Computed values

magnesium orthogermanate in Fddd
functional: r2SCAN
ΔEf: -2.44 eV per atom

V2PdC in P63/mmc
functional: r2SCAN
ΔEf: -0.48 eV per atom

Pt2ZrIn in Fm-3m
functional: r2SCAN
ΔEf: -0.91 eV per atom

ZrIrSi in P-62m
functional: r2SCAN
ΔEf: -1.16 eV per atom

Y8C3NSe3 in R-3m
functional: r2SCAN
ΔEf: -1.36 eV per atom

La2Pd3Si3 in Pmmn
functional: r2SCAN
ΔEf: -0.98 eV per atom

Tl2AgFeF6 in R-3
functional: r²SCAN+U
ΔEf: -2.12 eV per atom

Sc2Ni3Ge in P63/mmc
functional: r2SCAN
ΔEf: -0.66 eV per atom

YZrFe4Si4 in P4/mmm
functional: r2SCAN
ΔEf: -0.56 eV per atom

AcRuSbO in P4/nmm
functional: r2SCAN
ΔEf: -1.88 eV per atom

Ba3AlBi3 in Cmce
functional: r²SCAN+rVV10
ΔEf: -0.98 eV per atom

Au4In3Sn3 in P3m1
functional: r2SCAN
ΔEf: -0.20 eV per atom

K2Cd(TeO3)2 in R-3m
functional: r2SCAN
ΔEf: -1.44 eV per atom

Rb2K3F5 in C2/m
functional: r2SCAN
ΔEf: -2.86 eV per atom

Na3Sr2YbBiAs2 in Amm2
functional: r²SCAN+rVV10
ΔEf: -0.95 eV per atom

CsSm2AgS4 in Cmcm
functional: r²SCAN+rVV10
ΔEf: -1.86 eV per atom

CuSnSbSe3 in P21/m
functional: r²SCAN+rVV10
ΔEf: -0.26 eV per atom

TiCuSb in I4/mmm
functional: r2SCAN
ΔEf: -0.27 eV per atom

Cs3Ta2OCl10 in I4/mmm
functional: r²SCAN+rVV10
ΔEf: -2.12 eV per atom

CsZnCrTe3 in P21/m
functional: r²SCAN+rVV10
ΔEf: -0.72 eV per atom

Ba3TiBi3 in Cmce
functional: r²SCAN+rVV10
ΔEf: -0.94 eV per atom

La2Au3Sb in Pmm2
functional: r2SCAN
ΔEf: -0.96 eV per atom

Fe2Ni3 in Fdd2
functional: r2SCAN
ΔEf: -0.02 eV per atom

Ga4SnBi in F-43m
functional: r2SCAN
ΔEf: 0.24 eV per atom